| Compound | Symmetry | Method | Formation energy [eV/atom] |
|---|---|---|---|
| HgMgLa | P-62m, #189 | r2SCAN | -0.49 |
| GaZnMgLi | F-43m, #216 | r2SCAN | -0.18 |